Simulation summary

When Ba<sub>2</sub>Sr<sub>3</sub>Sb<sub>4</sub> (P2<sub>1</sub>/c) is calculated with r2SCAN+SOC, the E<sub>g</sub> (r2SCAN+SOC) is 0.50 eV. When alpha-ZrF<sub>4</sub> is calculated with r2SCAN+SOC, the E<sub>g</sub> (r2SCAN+SOC) is 5.82 eV. When Rb<sub>2</sub>KAuO<sub>2</sub> (Pnnm) is calculated with r2SCAN+SOC, the E<sub>g</sub> (r2SCAN+SOC) is 2.16 eV. When Ta<sub>2</sub>Ir<sub>2</sub>SnSi (Pm) is calculated with r2SCAN+SOC, the E<sub>g</sub> (r2SCAN+SOC) is 1.00 eV. When Ca<sub>11</sub>GaSb<sub>9</sub> (Iba2) is calculated with r2SCAN+SOC, the E<sub>g</sub> (r2SCAN+SOC) is 1.05 eV. We ran r2SCAN+SOC on Cs<sub>3</sub>AcV<sub>2</sub>O<sub>8</sub> (P-3m1) and found that its E<sub>g</sub> (r2SCAN+SOC) is 3.91 eV. We ran r2SCAN+SOC on NaLaI<sub>4</sub> (P2/m) and found that its E<sub>g</sub> (r2SCAN+SOC) is 2.64 eV. We ran r2SCAN+SOC on C<sub>13</sub>H<sub>9</sub>FN<sub>4</sub>O<sub>4</sub> (P-1) and found that its E<sub>g</sub> (r2SCAN+SOC) is 1.71 eV. When Cs<sub>4</sub>WF<sub>10</sub> (I4) is calculated with r2SCAN+SOC, the E<sub>g</sub> (r2SCAN+SOC) is 2.46 eV. When Rb3InP2 (P-1) is calculated with r2SCAN+SOC, the E<sub>g</sub> (r2SCAN+SOC) is 0.88 eV. When C<sub>12</sub>H<sub>8</sub>Cl<sub>2</sub>N<sub>4</sub>Pd (P2<sub>1</sub>/c) is calculated with r2SCAN+SOC, the E<sub>g</sub> (r2SCAN+SOC) is 1.67 eV. When C<sub>4</sub>H<sub>15</sub>N<sub>5</sub>O<sub>5</sub>S (P-1) is calculated with r2SCAN+SOC, the E<sub>g</sub> (r2SCAN+SOC) is 4.68 eV. When C<sub>26</sub>H<sub>32</sub>N<sub>2</sub>NiO<sub>2</sub>S<sub>4</sub> (P-1) is calculated with r2SCAN+SOC, the E<sub>g</sub> (r2SCAN+SOC) is 1.79 eV. When BaPdUO<sub>6</sub> (P-31c) is calculated with r2SCAN+SOC, the E<sub>g</sub> (r2SCAN+SOC) is 1.35 eV. When SrHgZnF<sub>6</sub> (P-31c) is calculated with r2SCAN+SOC, the E<sub>g</sub> (r2SCAN+SOC) is 3.35 eV. We ran r2SCAN+SOC on MgVAsO<sub>6</sub> (P-31c) and found that its E<sub>g</sub> (r2SCAN+SOC) is 1.74 eV.